Calculated properties

Q: What does GGA-PBE give for Ca2PtZn (space group Amm2)?
A: The longest center-to-vertex distance in the Zn coordination polyhedron is 2.575 Å.